DFT results

Calculations on a Sb-on-S substitution in rhombohedral Mn1 S1 (space group R-3m) (1 out of 14) with DFT (r2SCAN) yield a M_tot per cell of 1 μ_B and a largest on-site spin moment of 4.354 μ_B.
With PBE+D3(BJ), we obtain for a neutral Zn-on-In antisite in CdZnIn4O8 (space group F-43m) (28-atom cell) a M_tot per cell of 1 μ_B and a largest on-site spin moment of 0.159 μ_B.
Calculations on an As-on-S substitution (next to 3 Hf) in trigonal Hf1 S4 Sn1 (space group P-3m1) (1 out of 16) with PBE0 (remark: doubtful) yield a M_tot per cell of 0.012 μ_B and a largest on-site spin moment of 0.002 μ_B.
With DFT (r2SCAN), we obtain for Bi substituting for S (site 1 of 2) in Hg2SSe (space group P3m1) (1 in 8) (remark: doubtful: the moment doesn't fit the electron count, so bands are partly filled on this k-mesh) a M_tot per cell of 0.667 μ_B and a largest on-site spin moment of 0.122 μ_B.
Calculations on P substituting for S in O3-type NaCrS2 (space group R-3m) (25% P) with DFT (r2SCAN) (remark: doubtful: the moment doesn't fit the electron count, so bands are partly filled on this k-mesh) yield a M_tot per cell of 5.437 μ_B and a largest on-site spin moment of 3.046 μ_B.
Calculations on the neutral Y vacancy in rhombohedral In1 N4 Sc2 Y1 (space group R3m) (simulation box of 32 atoms) with DFT (PBEsol) (remark: doubtful) yield a M_tot per cell of 0.433 μ_B and a largest on-site spin moment of 0.125 μ_B.
With HSEsol, we obtain for a neutral O self-interstitial in hexagonal Fe1 In2 Mn1 O6 (space group P-6m2) (simulation box of 30 atoms) (remark: not the ground state) a M_tot per cell of 25 μ_B and a largest on-site spin moment of 3.594 μ_B.
Calculations on a Ga-on-Si substitution in monoclinic O7 Sc1 Si2 Y1 (space group C2) (1 out of 6) with DFT (r2SCAN) yield a M_tot per cell of 1 μ_B and a largest on-site spin moment of 0.607 μ_B.
With DFT (PBE), we obtain for a Bi-on-S substitution in rhombohedral S1 Se3 Sr4 (space group R-3m) (1 out of 4) a M_tot per cell of 1 μ_B and a largest on-site spin moment of 0.325 μ_B.
Calculations on a Ge-on-Al substitution in rhombohedral Al3 Ga1 Mg2 O8 (space group R-3m) (1 out of 6) with DFT (PBE) (remark: doubtful) yield a M_tot per cell of 0.360 μ_B and a largest on-site spin moment of 0.234 μ_B.
Calculations on a neutral O vacancy (next to 2 Ta) in YTaO4 (space group I-4m2) (30-atom cell) with DFT (PBEsol) (remark: doubtful) yield a M_tot per cell of 0.222 μ_B and a largest on-site spin moment of 0.027 μ_B.
With DFT (LDA), we obtain for the neutral Zn vacancy in sphalerite (ZnS) (simulation box of 32 atoms) (remark: doubtful: the moment doesn't fit the electron count, so bands are partly filled on this k-mesh) a M_tot per cell of 0.554 μ_B and a largest on-site spin moment of 0.081 μ_B.
Calculations on an In-on-Si substitution (site 1 of 2) in rhombohedral Mg1 O6 Si2 Zn1 (space group R3) (1 out of 8) with DFT (LDA) yield a M_tot per cell of 0.997 μ_B and a largest on-site spin moment of 0.081 μ_B.
With PBE+U, we obtain for a N-on-O substitution (site 4 of 5) in rhombohedral Mg1 O5 Zn4 (space group R3m) (doped with 20% nitrogen) a M_tot per cell of 0.976 μ_B and a largest on-site spin moment of 0.676 μ_B.
With DFT (LDA), we obtain for a N-on-O substitution in rutile SnO2 (6.25% N doping, +3% biaxial strain in the (001) plane) a M_tot per cell of 1 μ_B and a largest on-site spin moment of 0.665 μ_B.
Calculations on a neutral Li vacancy in LiAuO (space group Cmme) (24-atom cell) with vdW-DF-cx (remark: doubtful) yield a M_tot per cell of 0.257 μ_B and a largest on-site spin moment of 0.058 μ_B.